Simulation summary

compound, case, theory, remark, result
"•N≡Si2Ga dangling bond with an added F, near the interface of Si3N4 on polar-face Al0.25Ga0.75N", "1.3 Å into the amorphous Si3N4 from interface 1, the metal face, (0001), of Al0.25Ga0.75N against Si3N4", HSE06, one site in one model; one charge is only metastable; the glass itself may hold the carrier; a lower structure may be missing; the passivant also bonds to other atoms; the passivant doesn't stay bonded at the defect; the defect moves or rebonds away from this site; this method missed its lab check, thermodynamic charge-state transition energy (0/-1) from the valence band top of Al0.25Ga0.75N 0.52 eV
N-decorated V_O near the interface between Al2O3 and Al0.25Ga0.75N(0001), "1.1 Å into the amorphous Al2O3 from interface 2, the N face, (000-1), of Al0.25Ga0.75N against Al2O3", HISS, one site in one model; the same calculation in HSE06 missed its lab check, thermodynamic charge-state transition energy (+1/0) from the valence band top of Al0.25Ga0.75N 1.22 eV; thermodynamic charge-state transition energy (0/-1) from the valence band top of Al0.25Ga0.75N 2.60 eV